Calculated properties

Formula  Space group  System  Functional  Result  expt.
LiAs  P21/c  -  DFT-r2SCAN  density 3.74 g/cm3; formation energy with respect to competing phases -11 meV atom⁻¹; cohesive energy 2.79 eV per atom  density = 3.77 g/cm³ (monoclinic, X-ray)
tetragonal PZr3  #86  (210) surface plane  DFT-PBEsol  specific surface energy 2.04 J m⁻²  -